Computed values

crystal; system; method; remark; result
clean Si(001)-2×1 at an in-plane strain of +1.5%; reaction GeH4(g) → GeH3* + H* (dissociative adsorption) at the two atoms of one dimer (bare Si and bare Si), 2.44 nm² slab cell; transition-state theory on rev-vdW-DF2//r²SCAN+rVV10; r2SCAN+rVV10 missed its lab check on barriers; "base-10 logarithm of the per-site rate (s⁻¹, per free site) of barrier crossing from the gas at 1 Torr and 400 °C 3.1; base-10 logarithm of the per-site rate (s⁻¹, per free site) of barrier crossing from the gas at 1 Torr and 600 °C 3.1; base-10 logarithm of the per-site rate (s⁻¹, per free site) of barrier crossing from the gas at 1 Torr and 800 °C 3.1; base-10 logarithm of the per-site rate (s⁻¹, per free site) of barrier crossing from the gas at 1 Torr and 1000 °C 3.2; log10 of the rate constant in s⁻¹ from the adsorbed state at 400 °C 9.8; log10 of the rate constant in s⁻¹ from the adsorbed state at 600 °C 10.4"
otherwise H-saturated 4H-SiC(000-1); "reaction H2(g) + Cl* → H* + HCl(g) (exchange with a surface group; the two bonds swap partners) at a surface C atom, with an H-terminated C neighbour, 0.98 nm² supercell"; transition-state theory on HSE06-D3(BJ)//r²SCAN+rVV10; not checked against measurements; "base-10 logarithm of the per-site rate (s⁻¹, per free site) of barrier crossing from the gas at 1 Torr and 1100 °C -4.8; base-10 logarithm of the per-site rate (s⁻¹, per free site) of barrier crossing from the gas at 1 Torr and 1350 °C -3.1; base-10 logarithm of the per-site rate (s⁻¹, per free site) of barrier crossing from the gas at 1 Torr and 1600 °C -1.9"
silylated alpha-cristobalite SiO2 (101) surface, 2.4 O-SiMe3 and 2.4 OH per square nanometer; etch step (*O)Si(CH3)3 + HF(g) → (*O)SiF(CH3)2 + CH4(g) (HF replacing CH3), lateral cell area of 1.63 nm²; transition-state theory on r²SCAN+rVV10; this method missed its lab check on barriers; "log10 of the rate per empty site in s⁻¹ for gas-phase reactant at 1 Torr crossing the barrier at 25 °C -17.3; log10 of the rate per empty site in s⁻¹ for gas-phase reactant at 1 Torr crossing the barrier at 250 °C -8.9; log10 of the rate per empty site in s⁻¹ for gas-phase reactant at 1 Torr crossing the barrier at 600 °C -4.3; log10 of the rate constant (s⁻¹) from the adsorbed state at 25 °C -14.0; log10 of the rate constant (s⁻¹) from the adsorbed state at 250 °C -2.9; log10 of the rate constant (s⁻¹) from the adsorbed state at 600 °C 3.0"
OH/H-terminated Si0.5Ge0.5(100) (OH on Si and H on Ge in each dimer, alternating sides of the row); etch step (*Ge)(*GeH)(*Si)Si(OH) + HF(g) → (*Ge)(*GeH)SiF(OH) + *SiH (HF breaking the Si-Si back bond), Si site, nearest neighbors before the step: O 1.66 Å, Si 2.36 Å, Ge 2.40 Å, Ge 2.47 Å, bond broken: 2.36 Å, cell area: 1.22 nm²; transition-state theory on HSE06-D3(BJ)//r²SCAN+rVV10 with a ωB97M-V cluster correction; "r2SCAN+rVV10 missed its lab check on barriers; one random arrangement of the alloy"; "log10 reaction rate (s⁻¹ per free site, from gas, 1 Torr, 250 °C) -9.1; log10 reaction rate (s⁻¹ per free site, from gas, 1 Torr, 600 °C) -4.3; log10 of the rate constant in s⁻¹ for reaction from the adsorbed state at 25 °C -18.2; log10 of the rate constant in s⁻¹ for reaction from the adsorbed state at 250 °C -4.9; log10 of the rate constant in s⁻¹ for reaction from the adsorbed state at 600 °C 2.2"